Simulation summary

Task: estimate the ωB97M-V/SMD//B3LYP-D4 result for the TS1 structure on the aqueous-phase pathway for Ga–As scission of GaCl2(H2O)-AsH2 (a molecular model of GaAs) by the OH⁻ anion (3 further explicit waters, etchant at 1 mol/L, hydrolysis; at this point: Ga-O forms and Ga-As breaks).
Answer: bond order (Wiberg) of the Ga–As linkage to the departing fragment 0.26, q_IAO(central Ga) 0.97 e, IAO partial charge of the leaving arsenic atom -0.58 e and WBI(Ga–O, forming) 0.45